First-principles data

r2SCAN with spin–orbit coupling predicts that rhombohedral CaAg6F8 (space group R-3) (remark: The undoped crystal's own electrons and holes change the coefficient by 10 μV/K or more up to 10¹⁸ per cm³ at 600 K and up to 10¹⁹ at 900 K, and the second set's often at heavier doping and lower temperature too. Those values, of which some even have their sign reversed, hang on the gap, and on giving electrons and holes the same relaxation time. r2SCAN usually makes a gap too narrow. HSE06 gives these bands a gap of 2.36 eV; The holes are so heavy that they may hop rather than move in bands, which the calculation assumes) has an undoped electrical conductivity over relaxation time at 600 K of 0.00067 ×10¹⁸ per Ω m s and an undoped electrical conductivity over relaxation time at 900 K of 0.035 ×10¹⁸ per Ω m s. r2SCAN with spin–orbit coupling predicts that Ba2CaSnTe4 (space group P2/m) has an undoped electrical conductivity over relaxation time at 900 K of 0.00039 ×10¹⁸ per Ω m s. r2SCAN with spin–orbit coupling gives orthorhombic NaCdSb (space group Pnma) (remark: The undoped crystal's own electrons and holes change the coefficient by 10 μV/K or more up to 10¹⁸ per cm³ at 300 K, up to 10¹⁹ at 600 K and up to 10²⁰ at 900 K, and the second set's often at heavier doping and lower temperature too. Those values, of which some even have their sign reversed, hang on the gap, and on giving electrons and holes the same relaxation time. r2SCAN usually makes a gap too narrow. HSE06 gives these bands a gap of 0.43 eV) an undoped electrical conductivity over relaxation time along the a axis at 300 K of 0.0061 ×10¹⁸ per Ω m s, an undoped electrical conductivity over relaxation time along the a axis at 600 K of 0.15 ×10¹⁸ per Ω m s, an undoped electrical conductivity over relaxation time along the a axis at 900 K of 0.65 ×10¹⁸ per Ω m s, a σbb/τ at zero doping and T = 300 K of 0.020 ×10¹⁸ per Ω m s, a σbb/τ at zero doping and T = 600 K of 0.63 ×10¹⁸ per Ω m s and a σbb/τ at zero doping and T = 900 K of 2.4 ×10¹⁸ per Ω m s. r2SCAN with spin–orbit coupling predicts that rock-salt ScP (space group Fm-3m) (remark: The undoped crystal's own electrons and holes change the coefficient by 10 μV/K or more up to 10²¹ per cm³ at 300 K, up to 10²¹ at 600 K and up to 10²¹ at 900 K, and the second set's often at heavier doping and lower temperature too. Those values, of which some even have their sign reversed, hang on the overlap, and on giving electrons and holes the same relaxation time. r2SCAN can close a real gap. HSE06 gives these bands no gap) has an undoped electrical conductivity over relaxation time at 300 K of 150 ×10¹⁸ per Ω m s, an undoped electrical conductivity over relaxation time at 600 K of 150 ×10¹⁸ per Ω m s and an undoped electrical conductivity over relaxation time at 900 K of 150 ×10¹⁸ per Ω m s. r2SCAN with spin–orbit coupling predicts that monoclinic AgV3O8 (space group P21/m) (remark: The undoped crystal's own electrons and holes change the coefficient by 10 μV/K or more up to 10¹⁸ per cm³ at 600 K and up to 10²⁰ at 900 K, and the second set's often at heavier doping and lower temperature too. Those values, of which some even have their sign reversed, hang on the gap, and on giving electrons and holes the same relaxation time. r2SCAN usually makes a gap too narrow. HSE06 gives these bands a gap of 2.04 eV; The holes are so heavy that they may hop rather than move in bands, which the calculation assumes) has an undoped electrical conductivity over relaxation time at 600 K of 0.0024 ×10¹⁸ per Ω m s and an undoped electrical conductivity over relaxation time at 900 K of 0.064 ×10¹⁸ per Ω m s. HSE06 with spin–orbit coupling predicts that orthorhombic SiTe (space group Cmc21) has an undoped electrical conductivity over relaxation time along the a axis at 600 K of 0.00083 ×10¹⁸ per Ω m s, an undoped electrical conductivity over relaxation time along the a axis at 900 K of 0.030 ×10¹⁸ per Ω m s, a σbb/τ at zero doping and T = 600 K of 0.00097 ×10¹⁸ per Ω m s, a σbb/τ at zero doping and T = 900 K of 0.031 ×10¹⁸ per Ω m s, an intrinsic σ/τ along c at 600 K of 0.0026 ×10¹⁸ per Ω m s and an intrinsic σ/τ along c at 900 K of 0.094 ×10¹⁸ per Ω m s. HSE06 with spin–orbit coupling gives triclinic BaAu2GeSeS3 (space group P1) an undoped electrical conductivity over relaxation time at 900 K of 0.00055 ×10¹⁸ per Ω m s. HSE06 with spin–orbit coupling predicts that monoclinic AsSe2 (space group C2/m) has a largest principal value of the undoped σ/τ tensor at 600 K of 0.00058 ×10¹⁸ per Ω m s, a largest principal value of the undoped σ/τ tensor at 900 K of 0.034 ×10¹⁸ per Ω m s, a σ/τ (no doping, second principal direction, T = 600 K) of 0.00030 ×10¹⁸ per Ω m s, a σ/τ (no doping, second principal direction, T = 900 K) of 0.017 ×10¹⁸ per Ω m s, an electrical conductivity divided by relaxation time (undoped, third-best conducting axis, 600 K) of 8.5e-05 ×10¹⁸ per Ω m s and an electrical conductivity divided by relaxation time (undoped, third-best conducting axis, 900 K) of 0.0054 ×10¹⁸ per Ω m s. HSE06 with spin–orbit coupling predicts that rhombohedral Cu2MgRh4S8 (space group R-3m) has an undoped electrical conductivity over relaxation time at 600 K of 0.0019 ×10¹⁸ per Ω m s and an undoped electrical conductivity over relaxation time at 900 K of 0.070 ×10¹⁸ per Ω m s. HSE06 with spin–orbit coupling predicts that rhombohedral BiSiTe3 (space group R-3) has an undoped electrical conductivity over relaxation time along the a axis at 300 K of 0.00044 ×10¹⁸ per Ω m s, an undoped electrical conductivity over relaxation time along the a axis at 600 K of 0.061 ×10¹⁸ per Ω m s, an undoped electrical conductivity over relaxation time along the a axis at 900 K of 0.43 ×10¹⁸ per Ω m s, an intrinsic σ/τ along c at 300 K of 0.00017 ×10¹⁸ per Ω m s, an intrinsic σ/τ along c at 600 K of 0.021 ×10¹⁸ per Ω m s and an intrinsic σ/τ along c at 900 K of 0.16 ×10¹⁸ per Ω m s. HSE06 with spin–orbit coupling predicts that monoclinic Sr2Zn2As3 (space group C2/m) has an undoped electrical conductivity over relaxation time at 600 K of 0.013 ×10¹⁸ per Ω m s and an undoped electrical conductivity over relaxation time at 900 K of 0.17 ×10¹⁸ per Ω m s. HSE06 predicts that tetragonal TbAgSe2 (space group I41md) has an undoped electrical conductivity over relaxation time along the a axis at 900 K of 0.0011 ×10¹⁸ per Ω m s and an intrinsic σ/τ along c at 900 K of 0.00078 ×10¹⁸ per Ω m s. HSE06 with spin–orbit coupling gives NaSrAs (space group P-62m) an undoped electrical conductivity over relaxation time at 900 K of 0.00026 ×10¹⁸ per Ω m s. HSE06 with spin–orbit coupling predicts that rhombohedral Nb2O3 (space group R-3) (remark: The electrons are so heavy that they may hop rather than move in bands, which the calculation assumes) has an undoped electrical conductivity over relaxation time at 300 K of 0.00048 ×10¹⁸ per Ω m s, an undoped electrical conductivity over relaxation time at 600 K of 0.12 ×10¹⁸ per Ω m s and an undoped electrical conductivity over relaxation time at 900 K of 0.83 ×10¹⁸ per Ω m s. r2SCAN with spin–orbit coupling predicts that löllingite (FeAs2) (remark: The undoped crystal's own electrons and holes change the coefficient by 10 μV/K or more up to 10¹⁹ per cm³ at 600 K and up to 10²⁰ at 900 K, and the second set's often at heavier doping and lower temperature too. Those values, of which some even have their sign reversed, hang on the gap, and on giving electrons and holes the same relaxation time. r2SCAN usually makes a gap too narrow. HSE06 gives these bands a gap of 1.29 eV) has an undoped electrical conductivity over relaxation time at 300 K of 0.00041 ×10¹⁸ per Ω m s, an undoped electrical conductivity over relaxation time at 600 K of 0.15 ×10¹⁸ per Ω m s and an undoped electrical conductivity over relaxation time at 900 K of 1.3 ×10¹⁸ per Ω m s. r2SCAN with spin–orbit coupling predicts that CuAu-ordered CuAlSe2 (space group P-4m2) has an undoped electrical conductivity over relaxation time at 900 K of 0.00046 ×10¹⁸ per Ω m s. r2SCAN with spin–orbit coupling gives orthorhombic NbFeP (space group Pnma) (remark: The undoped crystal's own electrons and holes change the coefficient by 10 μV/K or more up to 10²¹ per cm³ at 300 K, up to 10²¹ at 600 K and up to 10²¹ at 900 K, and the second set's often at heavier doping and lower temperature too. Those values, of which some even have their sign reversed, hang on the overlap, and on giving electrons and holes the same relaxation time. r2SCAN can close a real gap) an intrinsic σ/τ along c at 300 K of 64 ×10¹⁸ per Ω m s, an intrinsic σ/τ along c at 600 K of 64 ×10¹⁸ per Ω m s and an intrinsic σ/τ along c at 900 K of 65 ×10¹⁸ per Ω m s. HSE06 with spin–orbit coupling gives rhombohedral AgAuF6 (space group R-3) an undoped electrical conductivity over relaxation time at 900 K of 0.0087 ×10¹⁸ per Ω m s. HSE06 with spin–orbit coupling gives tetragonal Ag3SbS4 (space group I-42m) an undoped electrical conductivity over relaxation time at 600 K of 7e-05 ×10¹⁸ per Ω m s and an undoped electrical conductivity over relaxation time at 900 K of 0.0061 ×10¹⁸ per Ω m s. r2SCAN with spin–orbit coupling predicts that monoclinic BaMg3Sn2 (space group C2/m) (remark: The undoped crystal's own electrons and holes change the coefficient by 10 μV/K or more up to 10²¹ per cm³ at 300 K, up to 10²¹ at 600 K and up to 10²¹ at 900 K, and the second set's often at heavier doping and lower temperature too. Those values hang on the overlap, and on giving electrons and holes the same relaxation time. r2SCAN can close a real gap. HSE06 gives these bands no gap) has an undoped electrical conductivity over relaxation time at 300 K of 74 ×10¹⁸ per Ω m s, an undoped electrical conductivity over relaxation time at 600 K of 77 ×10¹⁸ per Ω m s and an undoped electrical conductivity over relaxation time at 900 K of 81 ×10¹⁸ per Ω m s. r2SCAN with spin–orbit coupling gives trigonal CaMg2As2 (space group P-3m1) an undoped electrical conductivity over relaxation time at 900 K of 0.00046 ×10¹⁸ per Ω m s. r2SCAN with spin–orbit coupling predicts that monoclinic Sr2GaGeN (space group P21/m) (remark: The undoped crystal's own electrons and holes change the coefficient by 10 μV/K or more up to 10¹⁸ per cm³ at 300 K, up to 10¹⁹ at 600 K and up to 10²⁰ at 900 K, and the second set's often at heavier doping and lower temperature too. Those values hang on the gap, and on giving electrons and holes the same relaxation time. r2SCAN usually makes a gap too narrow. HSE06 gives these bands a gap of 0.50 eV) has an undoped electrical conductivity over relaxation time at 300 K of 0.059 ×10¹⁸ per Ω m s, an undoped electrical conductivity over relaxation time at 600 K of 1.2 ×10¹⁸ per Ω m s and an undoped electrical conductivity over relaxation time at 900 K of 4.1 ×10¹⁸ per Ω m s. HSE06 with spin–orbit coupling predicts that tetragonal Cu2HgSnS4 (space group I-42m) has an undoped electrical conductivity over relaxation time along the a axis at 600 K of 0.0042 ×10¹⁸ per Ω m s, an undoped electrical conductivity over relaxation time along the a axis at 900 K of 0.080 ×10¹⁸ per Ω m s, an intrinsic σ/τ along c at 600 K of 0.0048 ×10¹⁸ per Ω m s and an intrinsic σ/τ along c at 900 K of 0.089 ×10¹⁸ per Ω m s. HSE06 with spin–orbit coupling gives Ba2SrGa2As4 (space group C2/m) an undoped electrical conductivity over relaxation time at 300 K of 0.00059 ×10¹⁸ per Ω m s, an undoped electrical conductivity over relaxation time at 600 K of 0.12 ×10¹⁸ per Ω m s and an undoped electrical conductivity over relaxation time at 900 K of 0.90 ×10¹⁸ per Ω m s. r2SCAN with spin–orbit coupling gives Ba2WS5 (space group I4mm) (remark: The undoped crystal's own electrons and holes change the coefficient by 10 μV/K or more up to 10¹⁸ per cm³ at 600 K and up to 10¹⁹ at 900 K, and the second set's often at heavier doping and lower temperature too. Those values hang on the gap, and on giving electrons and holes the same relaxation time. r2SCAN usually makes a gap too narrow. HSE06 gives these bands a gap of 1.20 eV) an undoped electrical conductivity over relaxation time along the a axis at 600 K of 0.0097 ×10¹⁸ per Ω m s, an undoped electrical conductivity over relaxation time along the a axis at 900 K of 0.15 ×10¹⁸ per Ω m s, an intrinsic σ/τ along c at 600 K of 0.0020 ×10¹⁸ per Ω m s and an intrinsic σ/τ along c at 900 K of 0.030 ×10¹⁸ per Ω m s. r2SCAN with spin–orbit coupling predicts that monoclinic AgC2O2 (space group P21/c) has an undoped electrical conductivity over relaxation time at 900 K of 0.00047 ×10¹⁸ per Ω m s. HSE06 with spin–orbit coupling predicts that tetragonal AgIn3P2Te2 (space group P-4m2) has an undoped electrical conductivity over relaxation time at 300 K of 5.8e-06 ×10¹⁸ per Ω m s, an undoped electrical conductivity over relaxation time at 600 K of 0.0076 ×10¹⁸ per Ω m s and an undoped electrical conductivity over relaxation time at 900 K of 0.12 ×10¹⁸ per Ω m s. r2SCAN with spin–orbit coupling predicts that PbFCl-type NdSeF has an undoped electrical conductivity over relaxation time at 600 K of 4.2e-05 ×10¹⁸ per Ω m s and an undoped electrical conductivity over relaxation time at 900 K of 0.0036 ×10¹⁸ per Ω m s. HSE06 with spin–orbit coupling predicts that CdI2-type HfS2 has an undoped electrical conductivity over relaxation time at 900 K of 0.00023 ×10¹⁸ per Ω m s. r2SCAN with spin–orbit coupling predicts that Ag2IF·H2O (space group P21) has an undoped electrical conductivity over relaxation time at 900 K of 0.00084 ×10¹⁸ per Ω m s. r2SCAN with spin–orbit coupling predicts that orthorhombic CuInS2 (space group Pna21) (remark: The undoped crystal's own electrons and holes change the coefficient by 10 μV/K or more up to 10¹⁹ per cm³ at 600 K and up to 10²⁰ at 900 K, and the second set's often at heavier doping and lower temperature too. Those values, of which some even have their sign reversed, hang on the gap, and on giving electrons and holes the same relaxation time. r2SCAN usually makes a gap too narrow. HSE06 gives these bands a gap of 1.21 eV) has an undoped electrical conductivity over relaxation time along the a axis at 300 K of 0.0010 ×10¹⁸ per Ω m s, an undoped electrical conductivity over relaxation time along the a axis at 600 K of 0.12 ×10¹⁸ per Ω m s, an undoped electrical conductivity over relaxation time along the a axis at 900 K of 0.66 ×10¹⁸ per Ω m s, a σbb/τ at zero doping and T = 300 K of 0.0010 ×10¹⁸ per Ω m s, a σbb/τ at zero doping and T = 600 K of 0.12 ×10¹⁸ per Ω m s and a σbb/τ at zero doping and T = 900 K of 0.69 ×10¹⁸ per Ω m s. HSE06 with spin–orbit coupling predicts that orthorhombic ZnP (space group Pbca) has an undoped electrical conductivity over relaxation time along the a axis at 900 K of 0.0021 ×10¹⁸ per Ω m s, a σbb/τ at zero doping and T = 900 K of 0.0021 ×10¹⁸ per Ω m s and an intrinsic σ/τ along c at 900 K of 0.0023 ×10¹⁸ per Ω m s.